Compound, Case, Method, Remark, Binding energy E_b of the oxygen 1s level with respect to the vacuum level of the surface without adsorbates (calibrated to one measured line) [eV], O 1s BE shift from the substrate signal [eV]
α-cristobalite SiO₂(101) with OSiMe3 and OH coverages of 2.4 and 2.4 nm⁻², "O atom (in O4Ru; bonded to Ru; accepting an H bond from O; one of 2 alike) of reacted RuO4 (turned into CH3O4Ru (with CH3 from the slab, on Si)), θ = 0.61 nm⁻²", HSE06 ΔSCF on r2SCAN+rVV10 geometries, "its lab check passed, but had no case like this; one of several forms of this termination; other products may be lower; less sure, as electrons probably drifted into a level that the hole pulls down", 536.99, -0.24